[DFT (PBEsol)] CuLi5O4 [C2/m] (remark: doubtful): total (electronic + ionic) dielectric constant = 9.1
[PET-OMAD-S (machine-learned potential)] BaMg2S3 [Immm]: formation energy = -1.67 eV/atom
[mBEEF] LiOsSiTa [F-43m]: CBM effective mass = 0.31 m_0
[r2SCAN meta-GGA] Na4S3Se3Zr2 [Cm]: transverse wave speed cT in a polycrystalline solid = 2.080 km/s, θD from the mean sound velocity = 241.8 K